First-principles data

Crystal, Method, Remark, Result
tetragonal CoF2 (100) on a tetragonal Cs2HgO2 (001) substrate, r2SCAN+rVV10, -, W_sep 0.244 J/m²; shortest interatomic distance across the interface 3.15 Å; interface dipole 2.10 eV
rhombohedral Bi2Se3 (0001) on an orthorhombic CsS (101) substrate, r2SCAN+rVV10, -, W_sep 0.246 J/m²; shortest interatomic distance across the interface 3.63 Å; interface dipole 2.01 eV
tetragonal BaO2 (001) on a monoclinic Y2MoO6 (100) substrate, r2SCAN+rVV10, -, W_sep 0.904 J/m²; shortest interatomic distance across the interface 2.25 Å; interface dipole -0.437 eV
cubic Li3NbO4 (100) on a tetragonal Ba3TiS5 (001) substrate, r2SCAN+rVV10, -, W_sep 0.659 J/m²; shortest interatomic distance across the interface 2.43 Å; interface dipole 0.549 eV
Fm-3m Al(100) on Cmcm ScGe2(010), r2SCAN+rVV10, -, W_sep 2.38 J/m²; shortest interatomic distance across the interface 2.46 Å; work function of Al minus that of ScGe2 -0.716 eV
cubic Ag (100) on an orthorhombic Y3GaO6 (110) substrate, r2SCAN+rVV10, this method failed a lab check: work of separation, W_sep 0.844 J/m²
P3121 Se(10-10) on F-43m GaAs(110), r2SCAN+rVV10, -, W_sep 0.440 J/m²; shortest interatomic distance across the interface 2.40 Å; interface dipole -0.0819 eV
cubic TaC (100) on a cubic NbC (100) substrate, r2SCAN+rVV10, -, W_sep 3.81 J/m²; shortest interatomic distance across the interface 2.22 Å; work function of TaC minus that of NbC -0.0837 eV
cubic Pt (100) on an orthorhombic ThSe2 (100) substrate, r2SCAN+rVV10, this method failed a lab check: work of separation, W_sep 2.15 J/m²
cubic RbAu (110) on a hexagonal MoSe2 (0001) substrate, r2SCAN+rVV10, -, W_sep 0.400 J/m²; shortest interatomic distance across the interface 3.33 Å; interface dipole -0.893 eV
rhombohedral B6P (0001) on a hexagonal WSe2 (0001) substrate, r2SCAN+rVV10, -, W_sep 0.558 J/m²; shortest interatomic distance across the interface 2.27 Å; interface dipole 0.308 eV
cubic HfO2 (110) on a tetragonal XeIF7 (112) substrate, r2SCAN+rVV10, -, W_sep 1.22 J/m²; shortest interatomic distance across the interface 2.01 Å; interface dipole -1.57 eV
cubic Au (111) on an orthorhombic K2SO4 (100) substrate, r2SCAN+rVV10, this method failed a lab check: work of separation, W_sep 0.309 J/m²
orthorhombic SrIn2O4 (100) on a trigonal Er2O2Se (0001) substrate, r2SCAN+rVV10, -, W_sep 1.61 J/m²; shortest interatomic distance across the interface 2.04 Å; interface dipole -0.138 eV
cubic Ag (111) on a rhombohedral RbPrSe2 (0001) substrate, r2SCAN+rVV10, this method failed a lab check: work of separation, W_sep 0.274 J/m²
R-3 Ba2BiSbO6(11-20) on P63/mmc MoSe2(0001), r2SCAN+rVV10, -, W_sep 0.351 J/m²; shortest interatomic distance across the interface 2.96 Å; interface dipole -0.160 eV